rev-vdW-DF2//r2SCAN+rVV10 gives the reaction O-H* + HfCpCl3 → O-Hf(C5H5)Cl2* + HCl (HfCpCl3 = trichloro(cyclopentadienyl)hafnium) at a full inhibitor layer of butanethiol (bound by BuSH + OH* → C4H9S* + H2O; 3.3 per nm²), less one molecule per cell, on OH-terminated amorphous HfO2 (6.7 OH nm⁻²) (1.19 nm² periodic slab model) (remark: not checked against measurements; one patch of a glass that a learned potential made) an ETS relative to the separated reactants of -0.49 eV, an activation barrier relative to the adsorbed state of 0.80 eV, a ΔETS, inhibited minus uninhibited surface, each at its best site of 0.46 eV, a reaction energy before product desorption, relative to the separated reactants of -0.75 eV and an overall reaction energy, separated reactants to separated products of -0.47 eV.
optB88-vdW//r2SCAN+rVV10 predicts that the reaction Ru(acac)3 → Ru(acac)2* + acac* (Ru(acac)3 = tris(acetylacetonato)ruthenium) at a full inhibitor layer of aniline (bound by aniline → C6H6N* + ½ H2; 1.9 per nm²), less one molecule per cell, on bare Ru(0001) (1.57 nm² cell) (remark: not checked against measurements) has an ETS relative to the separated reactants of -1.91 eV, an activation barrier relative to the adsorbed state of 0.81 eV and a ΔETS, inhibited minus uninhibited surface, each at its best site of 1.00 eV.
optB88-vdW//r2SCAN+rVV10 predicts that the reaction [C6H6N]* + Si(NCO)4 → NCO* + [C6H6N]Si(NCO)3 at a full inhibitor layer of aniline (bound by aniline → C6H6N* + ½ H2; 5.4 per nm²) on clean (111) facet of Cu (1.48 nm² periodic slab model) (remark: not checked against measurements; a higher saddle may lie on the way; a surface atom is drawn up, over an unknown barrier; an unconfirmed saddle) has an ETS relative to the separated reactants of 1.26 eV and an activation barrier relative to the adsorbed state of 1.84 eV.
r2SCAN+rVV10 gives the reaction [CH3S]* + Mo(CO)6 → [CH3S]Mo(CO)5* + CO at a full inhibitor layer of methanethiol (bound by MeSH → CH3S* + ½ H2; 6.2 per nm²), less one molecule per cell, on clean TiN(100) surface (1.78 nm² periodic slab model) (remark: not checked against measurements) an ETS relative to the separated reactants of 1.07 eV, an activation barrier relative to the adsorbed state of 1.46 eV, a reaction energy before product desorption, relative to the separated reactants of 0.64 eV and an overall reaction energy, separated reactants to separated products of 0.65 eV.
optB88-vdW//r2SCAN+rVV10 gives the reaction [C4H9S]* + HfCp2Me2 → Me* + [C4H9S]Hf(C5H5)2Me (HfCp2Me2 = bis(cyclopentadienyl)dimethylhafnium) at a full inhibitor layer of butanethiol (bound by BuSH → C4H9S* + ½ H2; 6.1 per nm²) on clean (110) facet of W (1.48 nm² periodic slab model) (remark: not checked against measurements; from a constrained structure, not a true saddle) an ETS relative to the separated reactants of 8.39 eV and an activation barrier relative to the adsorbed state of 8.98 eV.
rev-vdW-DF2//r2SCAN+rVV10 predicts that the reaction O-[C3H9Si]* + LaCp3 → O-La(C5H5)2* + [C3H9Si]C5H5 (LaCp3 = tris(cyclopentadienyl)lanthanum) at a full inhibitor layer of (dimethylamino)trimethylsilane (bound by SiMe3(NMe2) + H* → SiC3H9* + C2H7N; 2.8 per nm²) on OH-terminated amorphous SiO2 (4.1 OH nm⁻²) (1.45 nm² periodic slab model) (remark: not checked against measurements; a higher saddle may lie on the way; from a constrained structure, not a true saddle; one patch of a glass that a learned potential made; the slab has a lower form; the true top may be higher) has an ETS relative to the separated reactants of 1.79 eV.